Calculated properties

amorphous InGaZnO4 of low density (4.75 g/cm³), In atom (neighbours O at 2.03, 2.10, 2.15 and 2.23 Å; H at 1.83 Å; nearest metal Ga at 2.96 Å; 1.83 Å from the defect) at an O vacancy holding one H (charge +1; as H on metal; the missing O was bonded to 3 In; nearest metals In at 1.9 Å, In at 2.1 Å, In at 2.1 Å, Zn at 3.2 Å and Zn at 3.4 Å); HSE06 ΔSCF on r2SCAN geometries (remark: not checked against measurements; a learned potential made the glass; without the cell's charged background, about 0.2 eV higher per unit of positive charge); In 3d core-level shift (CLS) from the mean In binding energy in the pristine film -0.05 eV